DFT-r2SCAN run on intermetallic PtAgAuZn (space group P4mm, No. 99) finished: ε′(633 nm) = -12, imaginary part of the relative permittivity at 633 nm = 12
r2SCAN+U run on KMg2FeAlSi3O12 (space group P1) finished: net magnetization = 0.00 μB/atom
r2SCAN+rVV10 run on Mo2SeS3 (space group P-6m2) finished: B/G = 1.45, vl = 4.44 km s⁻¹, transverse speed of sound = 2.66 km s⁻¹, average sound velocity = 2.94 km s⁻¹, TD = 330 K, minimum lattice thermal conductivity κ_min = 0.77 W/m·K
DFT-r2SCAN run on yttrium gold silicide Y₄Au₃Si (space group Pmm2, No. 25) finished: unscreened Drude plasma energy = 2.96 eV, lowest principal unscreened plasma frequency = 1.31 eV, lowest-energy plasmon = 13.21 eV, −ε′/ε″ (633 nm) = 0.33, solar absorptance αs (opaque) = 44 %, VLT (10 nm film) = 35 %
DFT-r2SCAN run on Sc10Ga3Bi3 (space group P-62m) finished: scandium 3d density of states at the Fermi energy per eV per scandium atom = 0.78, gallium 4s density of states at the Fermi energy per eV per gallium atom = 0.004, gallium 4p density of states at the Fermi energy per eV per gallium atom = 0.12, bismuth 6s density of states at the Fermi energy per eV per bismuth atom = 0.007, bismuth 6p density of states at the Fermi energy per eV per bismuth atom = 0.052
DFT-r2SCAN run on intermetallic SrSn₄ (space group Cmcm, No. 63), 119Sn Mössbauer spectrum finished: site-averaged isomer shift δIS (CaSnO₃ or SnO₂ reference) = 2.52 mm/s
DFT-r2SCAN run on strontium copper nitride Sr₂CuN₂ (space group I4/mmm, No. 139) finished: elastic shear modulus = 36.0 GPa, modulus of elasticity in tension = 93.2 GPa, Poisson's ratio ν = 0.29, calculated density = 4.85 g/cm3, inverse volume compressibility = 74.6 GPa, A^U = 0.76
DFT-r2SCAN run on zirconium silver nitride Zr₂AgN (space group Cmcm, No. 63) finished: volume-normalized absorption cross section of a small nanosphere in water (400–700 nm) = 19 μm²/μm³, volume-normalized absorption cross section of a small nanosphere in water (700–1350 nm) = 4.7 μm²/μm³